DFT results

With r²SCAN, we obtain for rhombohedral BiFeO3 [R3c, No. 161] a largest altermagnetic band splitting of 0.29 eV, a mean altermagnetic band splitting of 0.045 eV and a stabilization energy of the best altermagnetic state over the best non-altermagnetic state of 74.5 meV per magnetic atom.
With r²SCAN, we obtain for Rh2NbAl [P4/mmm] a magnetization M of 0.00 μB/atom.